Calculated properties

diamond cubic Si, Br on a lattice site, charge state +2, 1 unpaired electron
functional: hybrid DFT (HSE06)
remark: from a small supercell, whose images affect the defect strongly; rough, as an atom is too loosely held to be harmonic
stretching force constant between Br and Si (the 3 nearest Si): -0.5 eV/Å²
stretching force constant between Br and Si (the 4th nearest Si): -0.1 eV/Å²